Computed values

Crystal  System  Theory  Remark  Result
gaseous CCl2Br2  name: dibromodichloromethane  G0W0@ωB97X-D3(BJ)//ωB97X-D3(BJ)  not checked against measurements  binding energy of occupied level 9, counted from the highest, with levels of like energy grouped 20.1 eV; binding energy of occupied level 10, counted from the highest, with levels of like energy grouped 25.3 eV; binding energy of occupied level 11, counted from the highest, with levels of like energy grouped 26.1 eV; binding energy of occupied level 12, counted from the highest, with levels of like energy grouped 29.0 eV
gaseous BH2(SiMe3)  name: (trimethylsilyl)borane  G0W0@ωB97X-D3(BJ)//ωB97X-D3(BJ)  not checked against measurements  binding energy of occupied level 9, counted from the highest, with levels of like energy grouped 22.0 eV; binding energy of occupied level 10, counted from the highest, with levels of like energy grouped 23.0 eV